First-principles data

[DFT-r2SCAN] interstitial O near the interface of SiO₂ on Si₀.₅Ge₀.₅(001) strained to Si, Si₀.₅Ge₀.₅, 0.8 Å from interface 2, bonding to Si: 2 at charge 0, 2 at charge -2 (remark: one site in one model; one charge is only metastable; its rebonding leaves an atom further out short of a bond; its depth differs with its charge; the same calculation in HSE06 missed its lab check): -1/-2 CTL relative to the Si₀.₅Ge₀.₅ VBM = 0.62 eV